Simulation summary

Crystal, Symmetry, System, Functional, Remark, Result
tetragonal MgCdHg2Se4, "I-42m, tetragonal", under uniaxial strain of -0.8% in the [100] direction, MS-B86bl, -, calculated Eg (direct) 0.474 eV
tetragonal barium disulfide, "I4/mcm, tetragonal", -, GGA-PBEsol, -, formation energy from the elements -1.48 eV per atom
Co4Ge, I4/m, -, PET-OMat-S (machine-learned potential), -, highest phonon frequency at q = 0 for the cell used in the calculation 260.4 cm⁻¹
monoclinic Mg2CdZnSe4, "Cm, monoclinic", -, r²SCAN, -, volume per atom 26.0 Å^3/atom
tetragonal Sc5Y3N8, "P4mm, tetragonal", -, DD-RSH-CAM, -, calculated Eg (direct) 1.103 eV
orthorhombic Cs2Ag2HfSe4, "C222, orthorhombic", -, GGA-PBEsol, -, volume per atom 30.4 Å^3/atom
orthorhombic W2Mo4Co3Ru, "Amm2, orthorhombic", -, r2SCAN+rVV10, doubtful: the cell and its end members may not have kept one structure, ΔE_mix vs. I4mm WMo2Co2 and I4mm WMo2Ru2 -6.869 meV per atom
tetragonal ordered LuW0.5Mo0.5, "P4mm, tetragonal", lattice parameters set to Sc2WMo values, r²SCAN, -, phonon-induced electrical resistivity parallel to the basal plane at room temperature 19.24 μΩ cm; e-ph resistivity at room temperature (I ∥ c) 31.80 μΩ cm; EPC constant λ 0.364; electronic mean free path at room temperature 6.563 nm